First-principles data

crystal	symmetry	system	method	result
AuMn2NiO4	#47	-	MACE-MPA-0 (machine-learned potential)	lowest zone-centre optic mode frequency (negative when imaginary) -97.40 cm^-1
ordered Ga0.5Al0.5P0.25Sb0.75	#6	under biaxial strain of +1.5% in the (001) plane	MACE-MPA-0+D3(BJ) (machine-learned potential)	lowest zone-centre optic mode frequency (negative when imaginary) 51.63 cm^-1
SnPbGe2	#115	-	MACE-MPA-0 (machine-learned potential)	lowest zone-centre optic mode frequency (negative when imaginary) 37.75 cm^-1
Ba2SrO3	#164	-	DFT-PBEsol	lowest zone-centre optic mode frequency (negative when imaginary) 60.68 cm^-1
2H-Ge	-	-	SevenNet-l3i5 (machine-learned potential)	lowest zone-centre optic mode frequency (negative when imaginary) 65.69 cm^-1
Ba2SbNbS6	#164	-	PET-MAD-S 1.6 (machine-learned potential)	lowest zone-centre optic mode frequency (negative when imaginary) -70.12 cm^-1
ordered In0.5Ga2.5NAs2	#6	-	PET-OMAD-S (machine-learned potential)	lowest zone-centre optic mode frequency (negative when imaginary) 49.62 cm^-1
Zn2SSe	P-4m2	-1.5% uniaxial strain along [100], other dimensions held	DFT-PBEsol	lowest zone-centre optic mode frequency (negative when imaginary) 68.31 cm^-1
PtInAl	#216	under biaxial strain of +2.4% in the (001) plane	PET-OMat-S (machine-learned potential)	lowest zone-centre optic mode frequency (negative when imaginary) 144.8 cm^-1
Ti2V2Si3Ni	#6	-	PET-OMat-S (machine-learned potential)	lowest zone-centre optic mode frequency (negative when imaginary) 121.6 cm^-1
K2NaCl3	#164	(0001) plane strained biaxially by +2.4%, remaining dimensions unchanged	DFT-PBE	lowest zone-centre optic mode frequency (negative when imaginary) 63.66 cm^-1; average electronic part of the relative permittivity 2.319; direction-averaged n(0) 1.523; optical anisotropy Δn (n_e − n_o) 0.000
zinc-blende InAs	F-43m	-1.6% biaxial strain in the (001) plane	DFT-PBEsol	lowest zone-centre optic mode frequency (negative when imaginary) 219.4 cm^-1